Within r2SCAN meta-GGA, InAuTa6 in Pm-3 (remark: the magnetic order is undecided) is found to have a net moment of 0.2 μB/atom. Within r2SCAN+rVV10, MgS2 in Pa-3 is found to have a net moment of 0.0 μB/atom. Within r2SCAN meta-GGA, TiTeSe in F-43m is found to have a net moment of 0.0 μB/atom. La2AcTl in P42/mmc was studied in r2SCAN+rVV10 (remark: the magnetic order is undecided), where its net moment equals 0.2 μB/atom. Within r2SCAN meta-GGA, ordered In0.5Al0.5As0.25P0.75 in Pc is found to have a net moment of 0.0 μB/atom. Within r2SCAN+rVV10, Nb2BaTe4 in Pmm2 is found to have a net moment of 0.0 μB/atom. Within r2SCAN meta-GGA, MgNa2SiS4 in I-42m is found to have a net moment of 0.0 μB/atom. Ni2YCaAs2 in P63/mmc was studied in r2SCAN meta-GGA, where its net moment equals 0.0 μB/atom. Within r2SCAN+rVV10, BaBeTiO4 in P3 is found to have a net moment of 0.0 μB/atom. PbAl3Zn2Ba5 in P-6m2 was studied in r2SCAN meta-GGA, where its net moment equals 0.0 μB/atom. Within GGA-PBEsol, RhScLi2Si2 in Pmn21 is found to have a net moment of 0.0 μB/atom. Within r2SCAN meta-GGA, CaAl2N2 in P63/mmc is found to have a net moment of 0.0 μB/atom.